Computed values

According to r²SCAN, monoclinic O72SnSr11V24 (No. 6) has an E_form of -2.77 eV atom⁻¹. At the r2SCAN+rVV10 level, hexagonal C2CrSc (No. 194) shows a V/N of 10.3 A^3/atom.